PBEsol on HSE06 geometries predicts that C on O's site next to C on O's site in monoclinic ZrO2 [P21/c] (charge +1, spin 1/2, on the O site with 3 Zr at a mean 2.09 Å and the O site with 3 Zr at a mean 2.09 Å, about C1 symmetry, nucleus: Zr with 6 O at 2.06 to 2.22 Å and 1 C at 2.38 Å, 2.38 Å from the atom with the most spin) (remark: hardly checked against measurements for such a metal; much of the isotropic part may be the PAW potential's error; the isotropic part is numerically unsure by about 3 MHz; the orbital term is left out, and may be large; the isotropic part lacks core polarization) has a ⁹¹Zr isotropic hyperfine coupling constant of 12.9 MHz.
r2SCAN on HSE06 geometries predicts that Zn on Hf's site in HfZrO4 [Pc] (polar orthorhombic phase, Hf and Zr in alternate (001) planes, charge -1, spin 1/2, about C1 symmetry, nucleus: Zr with 7 O at 2.01 to 2.28 Å, 2.28 Å from the atom with the most spin) (remark: this charge is never the stable one; the isotropic part is numerically unsure by about 3 MHz; the isotropic part lacks core polarization; in a test radical the isotropic part was over 25% off the all-electron value) has a ⁹¹Zr isotropic hyperfine coupling constant of 8.08 MHz.
PBEsol on HSE06 geometries gives a F atom occupying an O lattice site in zirconium orthosilicate [I4$_{1}$/amd] (charge 0, spin 1/2, about Cs symmetry, nucleus: Zr with 8 O at 2.12 to 2.31 Å, 3.63 Å from the atom with the most spin) (remark: hardly checked against measurements for such a metal; this charge is never the stable one; much of the isotropic part may be the PAW potential's error; the isotropic part is numerically unsure by about 3 MHz; the orbital term is left out, and may be large; the isotropic part lacks core polarization) a ⁹¹Zr isotropic hyperfine coupling constant of -11.5 MHz.
PBEsol on HSE06 geometries predicts that the Zr–Zr complex ($\mathrm{Zr_{Hf}}$–$\mathrm{Zr_{Hf}}$) in o-hafnia [Pca2$_{1}$] (charge -1, spin 1/2, about C1 symmetry, nucleus: Zr with 7 O at 2.08 to 2.27 Å, part of the defect and with the most spin) (remark: hardly checked against measurements for such a metal; much of the isotropic part may be the PAW potential's error; the isotropic part is numerically unsure by about 3 MHz; the electron may be partly the host's own; the orbital term is left out, and may be large; the isotropic part lacks core polarization) has a ⁹¹Zr isotropic hyperfine coupling constant of 35.2 MHz.
r2SCAN on HSE06 geometries predicts that a Zr atom occupying a Ga lattice site in zincblende gallium(III) arsenide [F$\bar{4}$3m] (charge 0, spin 1/2, about D2 symmetry, nucleus: Zr with 4 As at 2.61 Å, part of the defect and with the most spin) (remark: hardly checked against measurements for such a metal; another electronic state than HSE06's; much of the isotropic part may be the PAW potential's error; the isotropic part is numerically unsure by about 3 MHz; the orbital term is left out, and may be large; the isotropic part lacks core polarization; in a test radical the isotropic part was over 25% off the all-electron value) has a ⁹¹Zr isotropic hyperfine coupling constant of 10.5 MHz.
HSE06 predicts that the Zr–vacancy complex ($\mathrm{Zr_{Al}}$–$\mathrm{V_{Al}}$) in w-aluminum nitride (charge +1, spin 3/2, about Cs symmetry, nucleus: Zr with 5 N at 1.96 to 2.93 Å, part of the defect, 4.45 Å from the atom with the most spin) (remark: the ground state is unsure; the isotropic part is numerically unsure by about 3 MHz; the isotropic part lacks core polarization) has a ⁹¹Zr isotropic hyperfine coupling constant of 1.39 MHz.
HSE06 predicts that Zr at a substitutional site in carbon [Fd$\bar{3}$m] (charge -1, spin 1/2, about D2d symmetry, nucleus: Zr with 12 C at 1.93 to 2.60 Å, part of the defect and with the most spin) (remark: hardly checked against measurements for such a metal; much of the isotropic part may be the PAW potential's error; the isotropic part is numerically unsure by about 3 MHz; the orbital term is left out, and may be large; the isotropic part lacks core polarization) has a ⁹¹Zr isotropic hyperfine coupling constant of 50.4 MHz.
PBEsol on HSE06 geometries predicts that the Zr–Zr complex ($\mathrm{Zr_{Al}}$–$\mathrm{Zr_{Al}}$) in alpha-aluminum oxide (charge -1, spin 1/2, about Ci symmetry, nucleus: Zr with 6 O at 2.07 to 2.23 Å, part of the defect and with the most spin, mean of 2 alike) (remark: hardly checked against measurements for such a metal; much of the isotropic part may be the PAW potential's error; the isotropic part is numerically unsure by about 3 MHz; the orbital term is left out, and may be large; the isotropic part lacks core polarization) has a ⁹¹Zr isotropic hyperfine coupling constant of 22.2 MHz.